Simulation summary

[r²SCAN+rVV10] a-SiO2 (4.1 OH/nm²), band of the scissor of CH2 bonded to C and N (mixed with the antisymmetric deformation of CH3 bonded to N; the higher in wavenumber of 2 such; 2 modes per cell) at the reacting site after the step O-H* + Hf(NEtMe)4 → O-Hf(NEtMe)3* + HNEtMe, 1.5 nm² supercell (remark: not checked against measurements; one small patch, and a learned potential made the glass; the product may have lower forms): out-of-plane IR intensity per cell = 0.1 km/mol
[HSE06 + transition-state theory with r²SCAN prefactors] an O vacancy in amorphous In-Ga oxide (In:Ga = 1:1), 180-atom sample no. 8 (remark: a learned potential made the glass; not checked against measurements): log10 of the defect diffusion coefficient in cm²/s at 100 °C, with the Fermi level at the CBM and trapping at charge 0 = -23.6, log10 of the defect diffusion coefficient in cm²/s at 200 °C, with the Fermi level at the CBM and trapping at charge 0 = -18.8, log10 of the defect diffusion coefficient in cm²/s at 300 °C, with the Fermi level at the CBM and trapping at charge 0 = -15.7, log10 of the defect diffusion coefficient in cm²/s at 400 °C, with the Fermi level at the CBM and trapping at charge 0 = -13.5
[PBEsol] monoclinic (P21/c) Hf0.5Zr0.5O2 with Be on 3.12% of the cation sites and compensating vacancies on 1.56% of the O sites, clamped to the polar phase's (001) plane at +2% biaxial strain, in its own lowest orientation, one quasi-random Zr16Hf15BeO63 cell (remark: not checked against measurements): ε_r^S (static, mean) = 18.9, low-frequency clamped dielectric constant normal to the film, long and twofold axes in-plane = 21.3, average high-frequency dielectric constant ε_∞ = 5.03, smallest principal component of the clamped static dielectric tensor = 16.0, intermediate principal value of the clamped static dielectric tensor = 19.5, largest principal static relative permittivity ε^S = 21.3
[harmonic transition-state theory on rev-vdW-DF2] the reaction SiCl2I2* → SiClI2* + Cl* on Si-terminated PtSi(011) (axes b < a < c) (remark: this method missed its lab check on barriers; further bonds break past the saddle): log10 of the reactive sticking probability at 300 °C = -2.0
[r²SCAN+rVV10] one Mo atom on free-standing monolayer h-BN with a single B vacancy whose 3 rim atoms are replaced by O (remark: not checked against measurements; assumes that the spin changes freely): cross-layer diffusion barrier starting at the landing site = 3.26 eV
[rev-vdW-DF2] Si(100)-(2×1):H with one H bonded to each Si of every dimer, band of the rock of CH3 bonded to N (mixed with the rock of CH3 bonded to C; the higher in wavenumber of 2 such; 2 modes per cell) at the reacting site after the step Si-H* + Hf(NEtMe)4 → Si-Hf(NEtMe)3* + HNEtMe, 1.2 nm² supercell (remark: the product may have lower forms): intensity-weighted mean harmonic frequency = 1205 1/cm
[r²SCAN+rVV10] acetylacetone (enol) adsorbed on hydroxylated anatase TiO2(001), with 4.7 terminal OH per nm², coverage 0.78 per nm², intact (remark: the real surface's reconstruction is left out): Q_Bader(adsorbate), net = 0.08 e, ΔE_vac on adsorption = -0.95 eV
[harmonic transition-state theory on rev-vdW-DF2] SiSiSi(a) → Si2(a) + Si(a) on the Ru(10-15) facet (remark: this method missed its lab check on barriers; an adsorbate's atoms are at most weakly bonded to each other; the barrier may be too low, as DFT didn't follow the whole path): log10 k_fwd (s⁻¹) at 200 °C = 2.1, log10 k_fwd (s⁻¹) at 300 °C = 4.0, log10 k_fwd (s⁻¹) at 400 °C = 5.3, log10(k_rev/s⁻¹) at 300 °C, per site at unit coverages = 2.3
[B2GP-PLYP-D3(BJ)//ωB97X-D3(BJ)] the gas-phase dissociation TaF5(PMe3) → TaF4(PMe3) + F (remark: not checked against measurements): D_0 = 6.27 eV
[HSE06] SrPd2P2 in I4/mmm, cell and coordinates from the r²SCAN meta-GGA: ρλ along the a axis at constant λ = 16.6 ×10⁻¹⁶ Ω m², ρ₀λ product along c (constant mean free path approximation) = 10.3 ×10⁻¹⁶ Ω m², product of bulk resistivity and electron mean free path ρ_0λ (constant λ, conductivity averaged over directions) = 13.8 ×10⁻¹⁶ Ω m²
[r²SCAN with semicore states] InGaZnO4 (amorphous, low density, 5.53 g/cm³), O atom (bonded to 2 In, 1 Ga and 1 Zn at 1.80 to 2.48 Å), defect-free, melt-quenched sample 5 (remark: such values missed their lab check; a learned potential made the glass): nuclear quadrupole coupling constant C_Q of ¹⁷O = 2.76 MHz
[BEEF-vdW on rev-vdW-DF2 geometries] bare α-Al2O3(0001) slab, ordered monolayer of the amine C18H39N (R-NH2 → RNH2*, R = octadecyl), grafting density 2.56 molecules/nm², 1 per simulation cell (remark: this kind of calculation missed its lab check; such changes were mostly too negative): work function shift ΔΦ on coating (vacuum-level step, excluding band bending) = -1.73 eV
[ωB97M-V without VV10//ωB97X-D3(BJ)] gaseous SF5, name: sulfur pentafluoride (remark: not checked against measurements): electronic contribution to the mean static polarizability = 4.64 Å^3
[r²SCAN+rVV10] freestanding Hf0.5Zr0.5O2 membrane with (001) faces and 8 cation layers, derived from the tetragonal P42/nmc polymorph, indexing cell: 3.6 × 3.6 × 5.2 Å, cation order: alternating Hf/Zr planes, adsorbates: none (remark: not checked against measurements): effective co-ordination number of cation layer 1, counting inwards from each face and averaging the two = 4.7, effective co-ordination number of cation layer 2, counting inwards from each face and averaging the two = 5.8, effective co-ordination number of cation layer 3, counting inwards from each face and averaging the two = 6.3, effective co-ordination number of cation layer 4, counting inwards from each face and averaging the two = 6.5
[ωB97M-V//ωB97X-D3(BJ)] the gas-phase dissociative ionization e⁻ + WCl(OH) → WCl⁺ + OH + 2 e⁻ (remark: not checked against measurements; a ground state's spin is unsure): thermochemical threshold E_th(0 K) = 13.20 eV
[r²SCAN on r²SCAN+rVV10 geometries] fluorinated bixbyite In2O3(111), with 10.1 F per nm², surface In atom (bonded to 3 O and 3 F; 1.9 Å below the surface's top heavy atom; one of 3 alike) (remark: one of several forms of this termination): ground-state Bader charge of In = 2.03 e, Q_Bader of In (final state, incl. core-hole charge) = 2.49 e, spread of initial-state In 3d5/2 binding-energy shifts over like sites (maximum minus minimum) = 0.26 eV
[LAK on r²SCAN geometries] a-In–Ga–Zn–O with cation ratio In:Ga:Zn = 2:1:2, O atom (bonded to 2 In and 1 Zn; 3.45 Å from the defect) at an O vacancy (charge 0; the missing O was bonded to 2 In and 2 Zn; nearest metals Zn at 1.8 Å, In at 1.9 Å, Zn at 2.2 Å, In at 2.5 Å and In at 2.9 Å) (remark: such values missed their lab check; a learned potential made the glass; it may ionize in a larger cell): nuclear quadrupole coupling constant C_Q of ¹⁷O = 3.62 MHz
[r²SCAN + T-matrix and Boltzmann transport] zinc blende AlAs, Al-site vanadium, neutral charge state, spin moment 2 μ_B, defect density 1×10²⁰ cm⁻³, within the RTA at 300 K (remark: this method missed its lab check; leaves out scattering by the defect's spin or reorientation): upper cutoff frequency for 50% of the cumulative phonon thermal conductivity = 2.0 THz, phonon MFP at 50% thermal conductivity accumulation = 290 nm
[RPBE] Ru segregant at the Al-terminated Mo(110)/α-Al2O3(0001) coincidence interface, 1 solute per 0.77 nm², 11:4 surface unit cell match, twist angle 7.1°, Al2O3 strain 2.4% and -3.9% (remark: the same calculation in r2SCAN missed its lab check; an idealized interface, with no sites tried inside the Al2O3; the cell's two interfaces act on each other across the thin layer): solute-induced change in the work of separation per solute atom in the Rice-Wang model, solute on the Mo side after fracture (negative = embrittling) = -0.32 eV
[HSE06 on r²SCAN geometries] a-In–Ga–Zn–O with cation ratio In:Ga:Zn = 1:1:4, Ga atom (bonded to 4 O at 1.82 to 1.90 Å), defect-free, melt-quenched sample 1 (remark: such values missed their lab check; a learned potential made the glass): quadrupole interaction constant C_Q of the ⁷¹Ga nucleus = 7.9 MHz
[RPBE//rev-vdW-DF2] step N2H4* + F* → NH2NH* + HF* on Mo(110) with a preadsorbed F coverage of 10.7 nm⁻², 1.12 nm² surface supercell (remark: an adsorbed state may be short-lived; the layer has a lower arrangement that the search missed; the layer rearranges into a higher form than its reference, and a lower one may exist): reverse activation energy relative to the separately adsorbed products = 0.87 eV
[r²SCAN+rVV10] amorphous Ta2O5 surface with an OH density of 4.7 nm⁻², H2 adsorbed on a full inhibitor layer of trimethoxy(propyl)silane (bound by Si(nPr)(OMe)3 + H* → SiC5H13O2* + CH4O; 1.6 per nm²), 1.27 nm² surface unit cell (remark: one patch of a glass that a learned potential made; the slab has a lower form): Δμ per cell on adsorption (positive for positive end outward) = 0.00 e Å, ZPE correction to the adsorption energy = 0.08 eV, harmonic adsorption entropy at 250 °C and 1 bar = -87 J/(mol K)
[HSE06 (partly with r²SCAN force constants) + T-matrix and Boltzmann transport] diamond-cubic Ge in Fd-3m, Mo on Ge's site, neutral, 2 unpaired electrons, 1e20 defects/cm³ (remark: the same calculation in r2SCAN missed its lab check; leaves out scattering by the defect's spin or reorientation; from a small supercell, whose images affect the defect strongly): average inverse relaxation time for phonon-defect scattering at 0.5 THz = 0.047 ns⁻¹, average inverse relaxation time for phonon-defect scattering at 1 THz = 0.88 ns⁻¹, average inverse relaxation time for phonon-defect scattering at 1.5 THz = 7.5 ns⁻¹, average inverse relaxation time for phonon-defect scattering at 2 THz = 130 ns⁻¹, average inverse relaxation time for phonon-defect scattering at 3 THz = 66 ns⁻¹, average inverse relaxation time for phonon-defect scattering at 4 THz = 14 ns⁻¹
[PBEsol] NiAl in Pm-3m, [1-10] step on the (110) surface, single-height unreconstructed steps separated by 11.4 Å terraces on (4 4 -1), edge termination ranked second in stability by PBEsol at the centre of the chemical potential window, lowest coordination number 7 on Ni, 0.5 Al atoms missing per period with respect to bulk and terraces, averaged over Ni sites having 10 neighbours out to 2.98 Å: outward displacement from the bulk position normal to the vicinal surface = -0.11 Å, mean bond-length relaxation (d − d_bulk)/d_bulk = -1.8 %, occupied d-band center relative to the Fermi level = -1.97 eV